Computed values

With HSE06 on r²SCAN geometries, we obtain for one extra Ni atom in a BPSG network with three B and two P to every 14 Si (charge +1, mean over cells) (remark: not checked against measurements; the glass is a bond-switching model) a barrier to migrate 10 Å from its lowest site of 1.80 eV. Calculations on an extra Mg atom in amorphous La2Si2O7 (charge +2, mean over cells) with DD-PBE0 on r²SCAN geometries (remark: not checked against measurements; a learned potential made the glass; a lower path may be missing; the glass settles at the lowest site, which raises the barrier) yield a barrier to migrate 10 Å from its lowest site of 3.04 eV. Calculations on Ru_i in amorphous MgAl2O4 (charge 0, mean over cells) with DD-PBE0 on r²SCAN geometries (remark: not checked against measurements; a learned potential made the glass; an electronic state is unsure) yield a barrier to migrate 10 Å from its lowest site of 3.04 eV. With DD-PBE0 on r²SCAN geometries, we obtain for atomic Ca incorporated interstitially in silicon-rich a-SiN:H ([H] = 13 at.%) (charge 0, mean over cells) (remark: not checked against measurements; the glass is a bond-switching model; a lower path may be missing) a barrier to migrate 10 Å from its lowest site of 2.51 eV.